DFT results

When the (010) facet of Ag3SF2 (Immm) (film thickness 7.3 Å) is calculated with PBEsol, the mean density of states in a window of roughly ±0.2 eV centred on EF is 0.254 states/eV per atom.